At the ωB97X-D3(BJ) level, the product complex of the gas-phase silylation Ru(EtCp)2 + SiH4 → Ru(EtCp)(SiH3) + EtCpH (singlet; EtCpH: 1-ethylcyclopentadiene) shows a ΔS(298 K, 1 bar) relative to separated reactants of -155.8 J/(mol K), a C–Si bond length (additional bond between the reactants) of 2.96 Å, an order of the additional carbon-silicon bond between the two reacting species from Mayer analysis of 0.12 and a net Hirshfeld charge on the first reactant moiety of 0.16 e.

At the ωB97X-D3(BJ) level, the post-reaction complex for the gas-phase ligand metathesis MoOCl₃ + AlH₃ → MoH(O)Cl₂ + AlH₂Cl (doublet spin state) shows a ΔS(298 K, 1 bar) relative to separated reactants of -154.5 J/(mol K), a Mo–Al bond length (additional bond between the reactants) of 2.92 Å, an order of the additional molybdenum-aluminum bond between the two reacting species from Mayer analysis of 0.28, a Mo–H bond length (additional bond between the reactants) of 1.79 Å, an order of the additional molybdenum-hydrogen bond between the two reacting species from Mayer analysis of 0.56 and a Cl–Al bond length (additional bond between the reactants) of 2.23 Å.

According to ωB97X-D3(BJ), the pre-reaction complex of the gas-phase addition MoO₂I₂ + HCHO → Mo(HCOO)(OH)I₂ (spin singlet) has a ΔS(298 K, 1 bar) relative to separated reactants of -146.0 J/(mol K), a Mo–O bond length (additional bond between the reactants) of 2.56 Å, an order of the additional molybdenum-oxygen bond between the two reacting species from Mayer analysis of 0.19 and a net Hirshfeld charge on the first reactant moiety of -0.13 e.

According to ωB97X-D3(BJ), the reactant complex of the gas-phase oxidative addition Ru(tmm)(CO)2 + CH3CH2I → Ru(C2H5)(tmm)I(CO)2 (singlet; tmm: trimethylenemethane) has a ΔS(298 K, 1 bar) relative to separated reactants of -173.3 J/(mol K) and a net Hirshfeld charge on the first reactant moiety of -0.21 e.

According to ωB97X-D3(BJ), the gas-phase complex formed between HfCl₄ and cyclic OSiH₂OSiH₂ before they react to yield Hf(OSiH₂OSiH₂Cl)Cl₃ (singlet; second reactant: a molecular model of a siloxane ring of two Si; surface modeled: silica) has a ΔS(298 K, 1 bar) relative to separated reactants of -144.5 J/(mol K) and a net Hirshfeld charge on the first reactant moiety of -0.14 e.

According to ωB97X-D3(BJ), an intermediate structure in the gas-phase conversion of Mo(CO)₅ and HI into MoHI(CO)₅ by oxidative addition (singlet spin state, old bonds retained alongside the new) has a ΔS(298 K, 1 bar) relative to separated reactants of -130.8 J/(mol K) and a net Hirshfeld charge on the first reactant moiety of 0.04 e.

At the ωB97X-D3(BJ) level, the pre-reactive complex for the protonolysis reaction MoO₂Cl₂ + CH₃OH → MoO₂(CH₃O)Cl + HCl in the gas phase (spin singlet) shows a ΔS(298 K, 1 bar) relative to separated reactants of -151.2 J/(mol K) and a net Hirshfeld charge on the first reactant moiety of -0.15 e.

At the ωB97X-D3(BJ) level, the post-reaction complex for the gas-phase ligand metathesis AlH(CH₃)₂ + AlCl₃ → AlH(CH₃)Cl + Al(CH₃)Cl₂ (spin singlet) shows a ΔS(298 K, 1 bar) relative to separated reactants of -166.8 J/(mol K), an Al-Al bond length for the extra bond linking the two reactants of 2.78 Å, a Mayer bond order for the extra Al-Al bond linking the two reactants of 0.20, an Al–Cl bond length (additional bond between the reactants) of 2.28 Å, an order of the additional aluminum-chlorine bond between the two reacting species from Mayer analysis of 0.65 and a H–Al bond length (additional bond between the reactants) of 1.71 Å.

According to ωB97X-D3(BJ), the pre-reactive complex for the protonolysis reaction MoCl₅ + CH₃OH → Mo(CH₃O)Cl₄ + HCl in the gas phase (doublet spin state) has a ΔS(298 K, 1 bar) relative to separated reactants of -159.0 J/(mol K), a net Hirshfeld charge on the first reactant moiety of -0.17 e and a N_α − N_β on the first reactant fragment of 1.00.

At the ωB97X-D3(BJ) level, an intermediate of the gas-phase ligand exchange Ir(Me-amd)(CO)2 + BH3 → IrH(CO)2 + BH2N(C(CH3)(NCH3))(CH3) (singlet, with both the old and the new bonds; Me-amd: N,N'-dimethylacetamidinate) shows a ΔS(298 K, 1 bar) relative to separated reactants of -187.1 J/(mol K), an Ir–B bond length (additional bond between the reactants) of 2.25 Å, an order of the additional iridium-boron bond between the two reacting species from Mayer analysis of 0.16, an Ir–H bond length (additional bond between the reactants) of 1.87 Å, an order of the additional iridium-hydrogen bond between the two reacting species from Mayer analysis of 0.28 and a net Hirshfeld charge on the first reactant moiety of 0.16 e.

At the ωB97X-D3(BJ) level, the entrance-channel complex of the gas-phase RhCl(CO)₂ + Al(CH₃)₃ → Rh(CH₃)(CO)₂ + Al(CH₃)₂Cl exchange reaction (spin singlet) shows a ΔS(298 K, 1 bar) relative to separated reactants of -184.9 J/(mol K), a Rh–Al bond length (additional bond between the reactants) of 2.41 Å, an order of the additional rhodium-aluminum bond between the two reacting species from Mayer analysis of 0.55 and a net Hirshfeld charge on the first reactant moiety of -0.01 e.

According to ωB97X-D3(BJ), the reactant complex of the gas-phase reaction MoOF4 + Si(OH)3(Si(OH)3) → MoO(Si(OH)3)F3 + SiF(OH)3 (singlet; second reactant: a molecular model of an oxygen vacancy, which is an Si-Si bond; surface modeled: silica) has a ΔS(298 K, 1 bar) relative to separated reactants of -173.9 J/(mol K), a Mo–O bond length (additional bond between the reactants) of 2.33 Å, an order of the additional molybdenum-oxygen bond between the two reacting species from Mayer analysis of 0.26 and a net Hirshfeld charge on the first reactant moiety of -0.08 e.

At the ωB97X-D3(BJ) level, the encounter complex of NiCl₂ and H₂O en route to the oxidative-addition product NiH(OH)Cl₂ in the gas phase (2S+1 = 3) shows a ΔS(298 K, 1 bar) relative to separated reactants of -112.9 J/(mol K), a net Hirshfeld charge on the first reactant moiety of -0.23 e and a N_α − N_β on the first reactant fragment of 1.94.

According to ωB97X-D3(BJ), the pre-reactive complex for the protonolysis reaction NbI₅ + HCOOH → Nb(HCOO)I₄ + HI in the gas phase (spin singlet) has a ΔS(298 K, 1 bar) relative to separated reactants of -161.3 J/(mol K) and a net Hirshfeld charge on the first reactant moiety of -0.13 e.

At the ωB97X-D3(BJ) level, the encounter complex of MoCl₄ and N₂H₄ en route to the oxidative-addition product Mo(NH₂)₂Cl₄ in the gas phase (2S+1 = 3) shows a ΔS(298 K, 1 bar) relative to separated reactants of -157.4 J/(mol K), a net Hirshfeld charge on the first reactant moiety of -0.21 e and a N_α − N_β on the first reactant fragment of 1.97.

According to ωB97X-D3(BJ), an intermediate in the gas-phase protonolysis reaction TiI₄ + N₂H₄ → Ti(NH₂NH)I₃ + HI (singlet spin state, no reacting bonds other than H–N (old) and Ti–N (new)) has a ΔS(298 K, 1 bar) relative to separated reactants of -156.6 J/(mol K), an I–H bond length (additional bond between the reactants) of 2.33 Å, an order of the additional iodine-hydrogen bond between the two reacting species from Mayer analysis of 0.28 and a net Hirshfeld charge on the first reactant moiety of -0.39 e.